Simulation summary

Q: What does HSE06 on r2SCAN geometries give for an O atom (bonded to 2 In and 1 Zn; 2.88 Å from the defect) at an O vacancy holding one H (charge +1; as H on metal; the missing O was bonded to 2 In and 2 Zn; nearest metals Zn at 1.9 Å, In at 2.0 Å, In at 2.4 Å, Zn at 2.5 Å and Zn at 3.8 Å) in amorphous InGaZnO4 (remark: such values missed their lab check; a learned potential made the glass)?
A: The quadrupole coupling C_Q of ¹⁷O is 3.93 MHz.

Task: estimate the rev-vdW-DF2 result for the surface reaction N(CH3)2* → CH3NCH2* + H* on the Si-terminated MnP-type RhSi(011) surface (axes b < a < c) (remark: not checked against measurements).
Answer: reaction energy (each species adsorbed separately) 0.55 eV

Q: What does r2SCAN on r2SCAN+rVV10 geometries give for a C atom (bonded to 3 H, and to Si of the surface) of intact adsorbed InMe3 on clean (0001) surface of β-Si3N4 (coverage 0.67 per nm²) (remark: the surface is metastable, as it has a lower form; partly dissociated, with a bond stretched by over 18%; at best metastable, as a reacted form is lower)?
A: The Bader charge of C (ground state) is -0.74 e, the Bader charge of C (with the core hole, counting its charge) is -1.43 e and the adsorbate's gain of Bader electrons with the core hole (which overstates the charge transfer) is 0.23.

Q: What does RPBE//rev-vdW-DF2 give for the dissociation step *CCC(C)O → *CCO + *C2 on the (110) facet of Mo?
A: The activation barrier from the adsorbed reactant is 0.15 eV.

Q: What does harmonic transition-state theory on r2SCAN+rVV10//rev-vdW-DF2 give for NH3* + I* → NH2* + HI* over the Al-terminated γ-TiAl (110) surface (remark: the same calculation in rev-vdW-DF2 missed its lab check on barriers; a lower minimum lies just before the saddle; only an estimate, as no saddle converged; the slab's lower magnetic state isn't used)?
A: The log10 of the forward rate constant in s⁻¹ (200 °C, per site at unit coverages) is -4.8, the log10 of the forward rate constant in s⁻¹ (300 °C, per site at unit coverages) is -1.6 and the log10 of the forward rate constant in s⁻¹ (400 °C, per site at unit coverages) is 0.7.

Q: What does optB88-vdW//rev-vdW-DF2 give for Mo((CH3)3CN)2(CH3NCH2)(N(CH3)2) adsorbed on Si-terminated hexagonal MoSi2(10-11) (remark: the same calculation in rev-vdW-DF2 missed its lab check)?
A: The formation energy (against Mo(s), CH4(g), NH3(g) and H2(g)) is 7.61 eV.

Task: estimate the r2SCAN on r2SCAN+rVV10 geometries result for a free-standing (11-20) film of 10 cation layers cut from wurtzite (P63mc) GaN (with 4 H2O taken up on each face per 29 Å² cell) (remark: not checked against measurements; some molecules are loosely bound and turn easily; sensitive to the arrangement of H).
Answer: magnitude of the difference between its faces' vacuum levels 0.01 eV

Task: estimate the RPBE//r2SCAN+rVV10 result for a full inhibitor layer of butylsilane (bound by SiH3(nBu) → SiC4H11* + ½ H2) on bare Cu(111) (1.48 nm² cell, 6.1 molecules per nm²) (remark: r2SCAN+rVV10 missed its lab check on layers' densities and losses; a denser layer of further products may form).
Answer: mean reaction energy per molecule 0.64 eV and reaction energy of putting back the most weakly held molecule 1.44 eV

Task: estimate the r2SCAN+rVV10 result for In single atom on suspended monolayer h-BN containing a four-atom vacancy cluster (B + 3 nearest neighbours) (at the transition state for passing through).
Answer: distance from the sheet's mid-plane 0.14 Å, Bader charge of In 0.44 e, Hirshfeld moment of In 0.26 μB, net spin moment 1 μB, shortest In-B distance 2.40 Å and deformation energy of the sheet 3.84 eV

Q: What does rev-vdW-DF2//r2SCAN+rVV10 give for atomic F adsorbed on hydroxylated anatase TiO2(001), with 4.7 terminal OH per nm² (coverage 0.78 per nm²) (remark: not checked against measurements; the real surface's reconstruction is left out)?
A: The adsorption energy (negative if bound) is -2.06 eV and the adsorption energy (against half a free F2 molecule) is -0.89 eV.

Task: estimate the transition-state theory on rev-vdW-DF2//r2SCAN+rVV10 result for (cyclopentadienyl)tris(dimethylamido)hafnium adsorbed on a full inhibitor layer of bis(dimethylamino)dimethylsilane (bound by SiMe2(NMe2)2 + H* → SiC4H12N* + C2H7N; 2.1 per nm²) on amorphous SiO2 with 4.1×10¹⁴ OH/cm² (1.45 nm² cell, gas at 10 Pa) (remark: not checked against measurements; one patch of a glass that a learned potential made; the slab has a lower form; with estimated vibrations).
Answer: log10 of the equilibrium fractional coverage by the intact molecule, ignoring reactions (250 °C) -9.1

Task: estimate the HSE06 (partly with r2SCAN force constants) + T-matrix result for Mn on Si's site in diamond cubic Si (space group Fd-3m) (neutral, 3 unpaired electrons) (remark: not checked against measurements; leaves out scattering by the defect's spin or reorientation; rough, as its electronic state depends on the k-points).
Answer: resonant phonon-scattering frequency 1.8 THz

Q: What does CCSD(T)//ωB97X-D3(BJ) give for gas-phase ZrO(OH) fragmenting into Zr(OH) and atomic oxygen (remark: not checked against measurements)?
A: The bond dissociation energy at 0 K is 7.65 eV.

Task: estimate the B3LYP-D4/C-PCM result for the wet-etch reaction in which aqueous H3O⁺ hydrolyzes the Si-O bond of SiF3-OPO(OH)2 (a molecular model of phosphosilicate glass) (3 further explicit waters, etchant at 1 mol/L, associative path) (remark: this method missed its lab check; probably too high, as the hydronium must stay beside the bond).
Answer: Gibbs energy rise at 25 °C (between the two points that set ωB97M-V's barrier) 25.5 kJ/mol

Task: estimate the ωB97M-V with measured sublimation enthalpies and rev-vdW-DF2's formation energy of the solid result for the reaction WBr5(g) + 2 SiH3N(CH3)2(g) → WSi2(s) + 2 HN(CH3)2(g) + 5/2 Br2(g) + 2 H2(g) (remark: this method missed its lab check).
Answer: reaction enthalpy at 298 K 1.95 eV

Q: What does HSE06 ΔSCF on r2SCAN geometries give for a P atom occupying a Si lattice site (P_Si) in 4H-silicon carbide (4H polytype, charge +1, on the Si site with 4 C at 1.88 to 1.89 Å, atom: Si with 4 C at 1.87 to 1.92 Å, 3.1 Å from the defect) (remark: such values missed their lab check; the frozen core may make Si's shifts 10 to 20% too large)?
A: The core-level Si 2p binding-energy shift (relative to the same site in the perfect crystal) is 0.50 eV and the core-level Si 2p binding-energy shift (relative to the mean over Si's sites in the perfect crystal) is 0.48 eV.